Within DFT (PBEsol), ZnHg3Te4 (Amm2) is found to have a minimum optical phonon frequency ω_min at the Γ point (imaginary modes negative) of 15.76 1/cm.
Be2ZnCdS4 (Pm) (on the lattice of Be2ZnCdSe4) was studied in DFT (PBEsol), where its minimum optical phonon frequency ω_min at the Γ point (imaginary modes negative) equals 71.48 1/cm, its relative permittivity εr (electronic contribution, averaged over directions) equals 5.801 and its polarization-averaged long-wavelength refractive index equals 2.408.